Simulation summary

Formula & Symmetry & Case & Functional & Remark & Result \\
\hline
V_O + H near the interface of a-HfO2 on a-SiO2 & - & 0.8 angstroms inside the SiO2 (amorphous) from interface 1 & TASK & one site in one model; a metastable level in HSE06; the same calculation in HSE06 missed its lab check & E(+1/0) − EV, with EV of amorphous HfO2 3.97 eV \\
bare Ag(111) surface & - & O atom (in ClMoO2; bonded to Mo, and to Ag of the surface) of the adsorbed product of the step MoO2Cl2 → MoO2Cl* + Cl*, θ = 0.87 nm⁻² & PBEsol ΔSCF on r²SCAN+rVV10 geometries & its lab check passed, but had no case like this; the product may have lower forms & EB(O 1s) (EF = 0, calibrated to one experimental line) 530.16 eV \\
wurtzite GaN & - & (Ca_Ga + Ge_Ga) complex, charge +1, spin 1/2, about C1 symmetry, nucleus: Ga with 4 N at 1.92 to 1.96 Å, 1.96 Å from the atom with the most spin, the lower in isotropic coupling's size of 2 such & DD-PBE0 on HSE06 geometries & - & ⁶⁹Ga quadrupolar coupling constant CQ 20.6 MHz; atomic spin population (Voronoi partitioning) -0.007 electrons \\
t-Hf0.5Zr0.5O2 (100) slab in vacuum (P42/nmc, 8 cation layers) & - & indexed using lattice parameters 3.6, 3.6 and 5.2 Å, alternating planes of hafnium and zirconium, uptake of 3 HCl per 37 Å² cell on each face & r²SCAN+rVV10 & not checked against measurements & average cation Bader charge in cation layer 1 from the surface (averaged over both surfaces) 2.59 e; average cation Bader charge in cation layer 2 from the surface (averaged over both surfaces) 2.66 e; average cation Bader charge in cation layer 3 from the surface (averaged over both surfaces) 2.68 e; average cation Bader charge in cation layer 4 from the surface (averaged over both surfaces) 2.68 e \\
reaction Rh(acac)(cod)* + O* → Rh(cyclo[CH2CH2CHCHCH2CHCHCH])(acac)* + OH* on Rh(211) precovered with 7.9 O per nm² & - & 1.78 nm² cell, acac: acetylacetonate, cod: 1,5-cyclooctadiene & r²SCAN+rVV10//rev-vdW-DF2 & the same calculation in rev-vdW-DF2 missed its lab check on clean surfaces' barriers; the layer rearranges into a higher form than its reference, and a lower one may exist; the clean surface was searched harder than the layer; the slab's lower magnetic state isn't used; it binds differently on the clean surface; the clean surface's cell may differ in width & transition-state destabilisation relative to the clean surface, both energies referenced to the gas (positive = less stable) 3.30 eV \\
Al(CH3CH(CH2)CH3)2(CH2CHCH2) adsorbed on Al-terminated NiAl(100) & - & - & RPBE//rev-vdW-DF2 & the same calculation in rev-vdW-DF2 missed its lab check on binding energies & harmonic free energy of adsorption at 10 Pa and 200 °C 0.31 eV; harmonic free energy of adsorption at 10 Pa and 300 °C 0.63 eV; harmonic free energy of adsorption at 10 Pa and 400 °C 0.95 eV \\
(101) face of α-cristobalite (SiO2) bearing 4.9 single silanols (≡Si–OH) per square nanometre & - & reaction O-AlMeCl* + H → O-AlCl(CH2)* + H2 (hydrogen abstraction by a radical; following O-H* + AlMe2Cl → O-AlMeCl* + CH4; the grafted Al is bonded to one O and one OH of the surface), lateral cell size 1.63 nm² & r²SCAN+rVV10 & - & vibrational zero-point contribution to the energy barrier from the adsorbed state -0.05 eV; ZPE(TS) − ZPE(separated reactants) -0.02 eV; zero-point energy correction to the reaction energy (separated reactants to separated products) -0.09 eV \\
gaseous SeCl(OSiMe3) & - & name: chloro(trimethylsiloxo)selenium & ωB97X-D3(BJ) & - & E_ZPE 3.200 eV \\
rutile SnO2 & P42/mnm & (Ga_Sn + Ta_Sn) complex, energetically preferred configuration in each charge state & DD-r²SCAN & not checked against measurements & minimum principal component of the elastic dipole tensor for q = 0 (positive = expansive) -12.4 eV; intermediate principal elastic dipole component, charge 0 (sign convention: positive = expansive) -10.6 eV; largest principal value of the elastic dipole tensor in charge state 0 (positive for lattice expansion) -5.6 eV \\
wurtzite AlN & P63mc & (Mg_Al + H_i) complex, charge +1, spin 1/2, about Cs symmetry, nucleus: Mg with 4 N at 1.98 to 2.23 Å, part of the defect, 2.23 Å from the atom with the most spin & HSE06 & - & atomic spin population (Voronoi partitioning) 0.023 electrons; PAW-sphere s spin population of the atom -0.004 electrons; p-projected spin magnetization within the atom's PAW sphere 0.007 electrons; integrated d spin density inside the atomic PAW sphere 0.005 electrons \\
a-C:H with a hydrogen content of 36 at.% (simulation cell C96H54) & - & one CO2 molecule, at one cell's bottleneck, in a ring of 23 C atoms, centred 1.52 Å from the nearest atom of the undisturbed glass, closest contact O to H 1.83 Å & PBE0-D3(BJ) on r²SCAN+rVV10 geometries & not checked against measurements; the glass is a bond-switching model; for the intact gas, which may also react with the glass & activation energy of permeability (peak of the lowest-barrier path across the glass, gas-phase reference) 2.01 eV; overall diffusion barrier along the optimal minimum-energy path (MEP) through the glass, referenced to the lowest-energy site 1.78 eV \\
indium gallium zinc oxide (InGaZnO4) & P2/m & (N_O + N_O) complex, Ga and Zn ordered in rows, charge +2, spin 1, on the O site with 2 Ga and 2 Zn at a mean 1.99 Å and the O site with 3 In and 1 Zn at a mean 2.12 Å, about C1 symmetry, nucleus: N with 1 N at 1.29 Å, 1 Zn at 2.01 Å and 1 In at 2.22 Å, part of the defect and with the most spin & HSE06 & the ground state is unsure & ¹⁴N isotropic hyperfine coupling constant 17.4 MHz; dipolar hyperfine coupling T of ¹⁴N (A∥ = A_iso + 2T) -13.3 MHz; e²Qq/h (¹⁴N) 0.81 MHz; quadrupolar asymmetry parameter ηQ 0.46; atomic spin population (Voronoi partitioning) 0.966 electrons; PAW-sphere s spin population of the atom 0.024 electrons \\
amorphous ternary oxide containing indium and zinc in a mole ratio of 1 to 5 & - & O atom (bonded to 4 Zn; 2.71 Å from the defect) at interstitial H (charge +1; as a hydroxyl; nearest metals Zn at 2.2 Å, Zn at 2.3 Å, Zn at 2.5 Å, Zn at 2.8 Å and Zn at 2.9 Å) & LAK on r²SCAN geometries & such values missed their lab check; a learned potential made the glass & ¹⁷O NMR quadrupolar coupling parameter C_Q -1.91 MHz \\
an N vacancy near the interface of Al2SiO5 on GaN(0001) & - & 4.1 Å into the GaN from interface 1, the Ga face, (0001), of GaN against Al2SiO5, total charge +1, reaction: the N vacancy + H2 → 2 H on its cations & HSE06 & one path at one site in one model; the H2 is bound to the site; more than one step, with one saddle converged; not checked against measurements & reverse barrier 1.81 eV \\
interstitial Ta in amorphous W64B20N16 & - & atom relaxed after insertion at the largest voids, unweighted mean over sites & r2SCAN & a learned potential made the glass & Bader effective charge of Ta at the easiest hop's saddle, positive for electron loss 1.25 e; volume of the Bader basin of Ta at the easiest hop's saddle 13.4 Å^3; magnetic moment of Ta at the saddle point of the lowest-barrier hop 0 μB; shortest interatomic distance to Ta at the saddle point of the minimum-barrier jump 2.14 Å \\
bare GaAs(110) surface & - & C atom (bonded to H, 2 C and Pt) of intact adsorbed Pt(MeCp)Me3, θ = 0.74 nm⁻² & r²SCAN ΔSCF on r²SCAN+rVV10 geometries & not checked against measurements; partly dissociated, with a bond stretched by over 18% & core-level C 1s binding-energy shift (relative to C bonded to H, 2 C and Pt in gaseous Pt(MeCp)Me3, 1.42, 1.43 and 2.33 Å from its heavy neighbours) -1.10 eV; initial-state part of the C 1s shift (relative to C bonded to H, 2 C and Pt in gaseous Pt(MeCp)Me3, 1.42, 1.43 and 2.33 Å from its heavy neighbours) 0.38 eV; final-state (screening) part of the C 1s shift (relative to C bonded to H, 2 C and Pt in gaseous Pt(MeCp)Me3, 1.42, 1.43 and 2.33 Å from its heavy neighbours) -1.48 eV \\
surface reaction HCOOH_ads → COOH_ads + H_ads on Ru(10-15) with 5.9 × 10¹⁴ cm⁻² of preadsorbed C2H5 & - & lateral cell area: 1.35 nm² & rev-vdW-DF2 & not checked against measurements; the layer rearranges into a higher form than its reference, and a lower one may exist; the layer rearranges into a lower form than its reference; the layer has a lower arrangement that the search missed; the search may have missed a lower arrangement of the layer & ΔE_rxn (species adsorbed separately) -0.71 eV \\
amorphous Ga2O3 & - & O atom (bonded to 3 Ga; 3.63 Å from the defect) at an O vacancy (charge +2; the missing O was bonded to 3 Ga; nearest metals Ga at 2.1 Å, Ga at 2.1 Å, Ga at 2.2 Å, Ga at 3.1 Å and Ga at 3.1 Å) & HSE06 on r²SCAN geometries & such values missed their lab check; a learned potential made the glass & ¹⁷O NMR quadrupolar coupling parameter C_Q 5.41 MHz \\
a shorted capacitor of tetragonal (P4mm) PbTiO3 (001) between SrO-ended SrRuO3(001) electrodes & - & 17 cation planes thick, ending in TiO2, cubic perovskite SrRuO3 strained to fit the film, abrupt single-domain model, with Nb in place of all the outermost cations at its top interface, polarized away from the top interface & r²SCAN+rVV10 & not checked against measurements; carriers spilled into the film in r2SCAN+rVV10, so barriers and fields reflect a pinned band edge, not the interface & film-center-to-bulk ratio of out-of-plane polarization 90 % \\
amorphous ternary oxide containing indium and gallium in a mole ratio of 3 to 1 & - & O atom (bonded to 3 In and 1 Ga; 3.58 Å from the defect) at an O vacancy (charge +2; the missing O was bonded to 4 In; nearest metals In at 2.1 Å, In at 2.2 Å, In at 2.4 Å, In at 2.6 Å and In at 3.5 Å) & r2SCAN & not checked against measurements; a learned potential made the glass; the structure isn't a minimum in HSE06; without the cell's charged background, about 0.2 eV higher per unit of positive charge; with the core hole its sign may differ & initial-state O 1s binding energy relative to the average for oxygen in the defect-free film 0.36 eV; initial-state chemical shift of the O 1s XPS binding energy from the same atom's defect-free value 0.13 eV \\
4H-SiC & P63mc & K_Si, +1 charge state with 2 unpaired electrons, at the Si k site of the 4H polytype & r2SCAN & - & K-C bond length (4 nearest C atoms) 2.34 Å; harmonic potassium–carbon stretch constant for the 4 closest carbon atoms 6.1 eV/Å² \\
clean nickel (111) surface & - & ordered monolayer of the carboxylic acid C11H5F17O2 (R-COOH → RCOO* + ½ H2, R = 1H,1H,2H,2H-perfluorodecyl), 1-molecule cell, 3.21 molecules/nm² & rev-vdW-DF2 & not checked against measurements & SAM formation energy per molecule vs the unfunctionalized surface and gas-phase precursor (negative if exothermic) -1.48 eV; areal reaction energy ΔE/A (uncoated surface and gas as reference, ΔE < 0 favorable) -4.8 eV/nm²; φ (uncoated substrate) 5.38 eV \\
amorphous In-Zn oxide (In:Zn = 2:1) & - & H atom (of a hydroxyl; nearest O at 0.972 and 2.06 Å; its O has In at 2.17 Å (which has 6 O), In at 2.20 Å (6 O)) at interstitial H (charge -1; as a hydroxyl; nearest metals In at 2.4 Å, In at 2.6 Å, Zn at 2.7 Å, Zn at 2.7 Å and In at 2.8 Å) & LAK on r²SCAN geometries & such values missed their lab check, which had only other elements; a learned potential made the glass; it may ionize in a larger cell; metals trap two of the electrons, and in HSE06 such forms are almost never as stable as charge +1 & NQCC C_Q for ²H 0.279 MHz; ηQ 0.04 \\
extra Sc atom in hydrogenated amorphous silicon carbide (SiC:H) with 42% H & - & in charge state +3, EF = (E_VBM + E_CBM)/2, averaged over the most favourable site per cell & r2SCAN & not checked against measurements; the glass is a bond-switching model; charge or spin leaves the guest in some cells; the glass settled further in some cells & incorporation energy with respect to bulk Sc 4.27 eV; insertion energy relative to an isolated Sc atom 0.26 eV \\